Simulation summary

Task: estimate the optB88-vdW//rev-vdW-DF2 result for Ti(CH3CH(CH3)O)3(CH3C(CH3)O) adsorbed on Al-terminated γ-TiAl(110) (remark: the same calculation in rev-vdW-DF2 missed its lab check).
Answer: E_f (vs. Ti(s), CH4(g), H2O(g), H2(g)) 1.03 eV

Q: What does HSE06 give for a molecule of O2 occupying an interstice in an amorphous oxide of In and Zn in the atomic ratio 1:5 (at a site next to a void, relaxing in charge state 0 to triplet O2 with one O not bonded to any metal and the other bonded to Zn at 2.27 Å, Fermi level at the CBM, relative to O2 gas) (remark: a learned potential made the glass; not checked against measurements, and a related check on crystals missed; without dispersion; one site in one model)?
A: The defect formation energy E^f[X^q] for q = 0 is 1.77 eV, the defect formation energy E^f[X^q] for q = -1 is 0.86 eV and the defect formation energy E^f[X^q] for q = -2 is -0.11 eV.

Q: What does r2SCAN+rVV10//rev-vdW-DF2 give for RhCl adsorbed on Rh(111) precovered with 6.0 N per nm² (1.01 nm² cell) (remark: the same calculation in rev-vdW-DF2 missed its lab check on clean surfaces; the layer has a lower arrangement that the search missed; the slab's lower magnetic state isn't used)?
A: The ΔE_f (vs. Rh(s), HCl(g), H2(g)) is 0.08 eV and the E_ads − E_ads(clean surface), positive if weaker is -0.03 eV.

Task: estimate the HSE06 result for oxygen vacancy in amorphous In–Ga–Zn–O (In:Ga:Zn = 3:1:1) (mean over 5 sites with 3 In around the O site, Fermi level at the conduction band minimum, against ½O2) (remark: a learned potential made the glass; not checked against measurements).
Answer: defect formation energy E^f[X^q] for q = +2 2.67 eV

Q: What does HISS give for O-vacancy defect near the interface of an amorphous La2O3 film on amorphous HfO2 (3.5 Å into a-La2O3 from interface 2, 4 La neighbors (E_F = E_VBM of a-La2O3, μ set by O2 molecules)) (remark: one site in one model; includes a wider rearrangement of the stack; not converged with the cell's size; not checked against measurements)?
A: The E^f (q = 0) is 6.32 eV.

Task: estimate the optB88-vdW//rev-vdW-DF2 result for CHCHCHCCH adsorbed on Al-terminated θ-CuAl2(001) (remark: the same calculation in rev-vdW-DF2 missed its lab check).
Answer: formation energy referenced to gas-phase CH4 and H2 5.22 eV

Task: estimate the HSE06 result for oxygen interstitial (O_i) in a-In-Ga-Zn-O with In:Ga:Zn = 5:1:6 (at a site where it rests at charge 0 as a peroxide ion, with O bonded to Ga at 1.88 Å, In at 2.37 Å, and O bonded to Zn at 2.01 Å, Zn at 2.12 Å, In at 2.36 Å, Fermi level at the conduction band minimum, against ½O2) (remark: a learned potential made the glass; not checked against measurements, and a related check on crystals missed; one site in one model).
Answer: defect formation energy E^f[X^q] for q = 0 1.40 eV

Task: estimate the HISS result for a near-interface O vacancy in the nitrided SiO2/4H-SiC system on the polar (0001) and (000-1) faces (4.6 Å into the amorphous SiO2 from interface 1, the Si face, (0001), of 4H-SiC against nitrided SiO2, at a site bonded to 2 Si, Fermi level at the VBM of 4H-SiC, against O2 molecules) (remark: one site in one model; not checked against measurements).
Answer: E^f (q = +2) 5.93 eV, E^f (q = +1) 6.68 eV, E^f (q = 0) 6.56 eV and E^f (q = -1) 11.17 eV